{"compound": "Ti4MnPd3", "space_group": "P4/mmm", "method": "r²SCAN", "energy of formation [eV/atom]": -0.5}
{"compound": "SrZr4Te8", "space_group": "C2/m", "method": "PBEsol", "energy of formation [eV/atom]": -1.0}
{"compound": "Nd3BiO6", "space_group": "R-3", "method": "r²SCAN", "energy of formation [eV/atom]": -3.0}
{"compound": "Ti4SiN3", "space_group": "P63/mmc", "method": "r²SCAN", "energy of formation [eV/atom]": -1.6}
{"compound": "Li2FeScSi4O12", "space_group": "C2", "method": "r²SCAN+U", "energy of formation [eV/atom]": -3.0}
{"compound": "SrNi2(PO4)2", "space_group": "P-1", "method": "r²SCAN+U", "energy of formation [eV/atom]": -2.4}
{"compound": "triclinic nickel metavanadate", "method": "r²SCAN+U", "energy of formation [eV/atom]": -2.1}
{"compound": "MgSn2Bi2", "space_group": "Cmc2_1", "method": "r²SCAN+rVV10", "energy of formation [eV/atom]": 0.0}
{"compound": "LiNdTi2O6", "space_group": "Pmc21", "method": "r²SCAN", "energy of formation [eV/atom]": -3.3}
{"compound": "HfZr3C2", "space_group": "P-3m1", "method": "r²SCAN", "energy of formation [eV/atom]": -0.7}
{"compound": "Hf2ZnN", "space_group": "P6_3/mmc", "method": "r²SCAN", "energy of formation [eV/atom]": -1.0}
{"compound": "La6ZnSi2", "space_group": "Immm", "method": "r²SCAN", "energy of formation [eV/atom]": -0.5}